Calculated properties

r2SCAN gives RhIrAl2 [Fm-3m, #225] a ħω of the lowest plasmon of 20.16 eV.
r2SCAN predicts that EuAg2Si2 [I4/mmm, #139] has a ħω of the lowest plasmon of 13.53 eV and a hyperbolic spectral bandwidth Δ(ħω) of 0.00 eV.